1. interstitially incorporated O2 molecule in underdense amorphous InGaZnO4 (density 5.53 g cm⁻³): DD-PBE0 (remark: a learned potential made the glass; not checked against measurements; it may sooner change its charge at most sites; a lower hop is often missed; one hop doesn't show how mobile it is) scatter (one standard deviation) among sites beside voids of the barrier for the easiest single jump of O2 to another position in charge state 0 0.98 eV